DFT results

We ran RPBE//rev-vdW-DF2 on HCOOH* → CHOH* + O* on Mo(110) already carrying 10.7 × 10¹⁴ F adatoms/cm² (slab area 1.12 × 10⁻¹⁴ cm² per cell) (remark: the layer has a lower arrangement that the search missed; the layer rearranges into a higher form than its reference, and a lower one may exist; the barrier may be far too high, as the top wasn't joined to the reactant; any barrier to entering the layer is left out; no saddle, as the path falls straight to the products) and found that its energy of the proposed path's top relative to the gas-phase reactant is 0.07 eV.